Simulation summary

| Crystal | Symmetry | Case | Method | Remark | Result |
|---|---|---|---|---|---|
| Nb$_{3}$C$_{2}$ | R-3c, rhombohedral | neutral interstitial Nb (Nb$_\text{i}$), 40 atoms/cell | hybrid DFT (HSE06) | - | density of states within about 0.4 eV of the Fermi energy 0.332 states/eV per atom |
| Sc$_{4}$Co$_{2}$Au | R-3m, rhombohedral | (0001) face, 14.2-Å-thick slab | WC | - | workfunction 1.97 eV |
| YAu$_{2}$Si$_{2}$ | I4/mmm, tetragonal | As-for-Si substitution (As$_\text{Si}$), on 1 of 10 sublattice sites | PET-OMat-S (machine-learned potential) | - | substitution energy 0.43 eV |
| Nb$_{2}$MoTe$_{6}$ | C2/m, monoclinic | - | rev-vdW-DF2 | - | V/N 26.5 Å³/atom |
| DyAgCu$_{4}$ | F-43m, cubic | - | hybrid DFT (HSE06) | doubtful | density of states within about 0.4 eV of the Fermi energy 0.751 states/eV per atom; degree of spin polarisation around E$_{F}$ -44.37 % |
| delafossite silver indium oxide | R-3m, rhombohedral | Cr-for-In substitution (Cr$_\text{In}$), on 1 of 7 sublattice sites | DFT (PBEsol) | - | substitution energy -0.75 eV |
| FeCo$_{2}$ | P-3m1, trigonal | Cu-for-Fe substitution (Cu$_\text{Fe}$), on 1 of 12 sublattice sites | hybrid DFT (HSE06) | doubtful: the run may have ended in a false, metastable or unconverged electronic or spin state | density of states within about 0.4 eV of the Fermi energy 0.306 states/eV per atom; degree of spin polarisation around E$_{F}$ -27.85 %; total magnetic moment per cell 82.48 Bohr magnetons |
| Zr$_{4}$FeGa | P4/mcc, tetragonal | (110) face, 4.6-Å-thick slab | DFT (r2SCAN) | - | density of states within about 0.2 eV of the Fermi energy 1.177 states/eV per atom |
| CuSiO$_{3}$ (copper metasilicate) | P2$_{1}$/m, monoclinic | - | DFT (LDA) | not the ground state | maximum local spin moment 0.002 Bohr magnetons |
| Cd3SSeTe | Pm | neutral Se_S (site 1 of 2), 24-atom supercell | DFT (PBEsol) | - | calculated widest band gap in the vicinity of the Fermi level 0.315 eV; calculated HOMO-LUMO energy gap ΔE$_{HL}$ 0.315 eV |
| Mg$_{6}$Pd$_{8}$SbAs | P2/m, monoclinic | - | PET-OMAD-S (machine-learned potential) | - | shear sound speed (polycrystalline) 1.873 km/s; Debye temperature from elastic wave velocities 251.0 K |
| FeGa | R-3m, rhombohedral | Pb-for-Fe substitution (Pb$_\text{Fe}$) (site 1 of 3), on 1 of 13 sublattice sites | DFT (PBEsol) | - | density of states within about 0.4 eV of the Fermi energy 0.707 states/eV per atom; degree of spin polarisation around E$_{F}$ -47.28 %; total magnetic moment per cell 23.04 Bohr magnetons; maximum local spin moment 2.111 Bohr magnetons |
| BaRh$_{2}$F$_{12}$ | P-1, triclinic | - | r²SCAN+D3(BJ) | - | length of lattice vector a 4.872 angstrom; b lattice parameter 4.933 angstrom; cell parameter along the c axis 8.817 angstrom |
| Hf$_{4}$ZrCN$_{4}$ | I4mm, tetragonal | neutral interstitial C (C$_\text{i}$), pure-element reservoirs, 50-atom supercell | hybrid DFT (HSE06) | doubtful: it includes the strain energy of another functional's geometry | E$_{f}$ 4.11 eV |
| WMo$_{3}$Se$_{6}$Te$_{2}$ | Cm, monoclinic | P-for-Se substitution (P$_\text{Se}$) (site 1 of 3), on 1 of 12 sublattice sites | rVV10 | - | substitution energy 1.02 eV |
| CaPtH4 | Immm | (100) surface, 3.9 Å film | DFT (LDA) | - | calculated smallest direct gap 2.520 eV |
| CsAuSe$_{2}$S | C2/c, monoclinic | - | DFT (PBEsol) | - | V/N 29.7 Å³/atom |
| Ba$_{3}$Sr$_{4}$ | I4/mmm, tetragonal | (101) face, 4.7-Å-thick slab | hybrid DFT (HSE06) | doubtful: it includes the strain energy of another functional's geometry | γ$_{surf}$ 0.34 J/m^2 |
| Hf$_{3}$Nb$_{3}$B$_{4}$ | Amm2, orthorhombic | - | DFT (LDA) | doubtful: it includes the strain energy of another functional's geometry | E$_{form}$ -0.59 eV atom⁻¹ |
| Au$_{2}$Ag$_{3}$Zn$_{6}$ | C2/m, monoclinic | (001) face, 10.0-Å-thick slab | DFT (r2SCAN) | - | average nearest-neighbour interatomic distance 2.607 angstrom; slab thickness d between the centres of the outermost atoms 8.053 angstrom; shortest interatomic distance d$_{min}$ 2.502 angstrom |
| Ca$_{2}$Pd$_{3}$ | - | thin (110)-oriented layer, approximately 9 Å thick | DFT (PBEsol) | - | length of lattice vector a 5.443 angstrom; b lattice parameter 8.076 angstrom; average nearest-neighbour interatomic distance 2.710 angstrom; distance between the outermost atomic planes 7.961 angstrom |
| orthorhombic ZnGeN2 | Pna21 | (010) surface, 9.6 Å film | DFT (PBEsol) | - | conduction band minimum below the vacuum level 4.47 eV |
| Si$_{2}$GeC$_{2}$ | Cm, monoclinic | - | MS2 | - | density of states within about 0.4 eV of the Fermi energy 0.083 states/eV per atom |
| SrIr$_{2}$SnSb | P4/nmm, tetragonal | - | vdW-DF-cx | doubtful: it includes the strain energy of another functional's geometry | E$_{form}$ -0.43 eV atom⁻¹ |